Simulation summary

formula	system	method	remark	result
N on O's site with added H near the interface of amorphous Al2O3 on ZnO(11-20)	2.3 Å into the ZnO from interface 1	HISS	one site in one model; shallow levels aren't counted; the passivant doesn't stay bonded at the defect; a more oxidized form may be more stable	thermodynamically stable charge state for EF at the ZnO valence band maximum 4 e; equilibrium charge state with EF at the conduction band edge of ZnO 0.00 e
the gas-phase protolysis Sc(Me-amd)3 + HCl → Sc(Me-amd)2Cl + HMe-amd	HMe-amd: N,N'-dimethylacetamidine, Me-amd: N,N'-dimethylacetamidinate	ωB97M-V//ωB97X-D3(BJ)	this method missed its lab check on transition metals' reaction enthalpies	ΔrH(298 K) -44.4 kJ/mol; Gibbs free energy of the products relative to the reactants at 100 °C and 1 bar -65.7 kJ/mol; Gibbs free energy of the products relative to the reactants at 200 °C and 1 bar -72.0 kJ/mol; Gibbs free energy of the products relative to the reactants at 300 °C and 1 bar -78.4 kJ/mol; Gibbs free energy of the products relative to the reactants at 400 °C and 1 bar -84.7 kJ/mol
the gas-phase protolysis WOF2I2 + HI → WOFI3 + HF	-	transition-state theory with Eckart tunneling on PW6B95-D3(BJ)//ωB97X-D3(BJ)	the same calculation in ωB97M-V missed its lab check on rates	log10 k at 100 °C (high-pressure limit, k in cm³ molecule⁻¹ s⁻¹) -22.3; log10 k at 200 °C (high-pressure limit, k in cm³ molecule⁻¹ s⁻¹) -20.4; log10 k at 300 °C (high-pressure limit, k in cm³ molecule⁻¹ s⁻¹) -19.2; log10 k at 400 °C (high-pressure limit, k in cm³ molecule⁻¹ s⁻¹) -18.3
interstitial H in amorphous In-Mg-Zn oxide (In:Mg:Zn = 3:1:2)	charge -1, with H bonded to In at 1.78 Å, In at 1.81 Å, and 2.44 Å from the nearest O	r2SCAN	a learned potential made the glass; this method's wavenumbers just missed their lab check	ω_max of H (harmonic) 1936 cm^-1; Bader atomic charge of H -0.44 e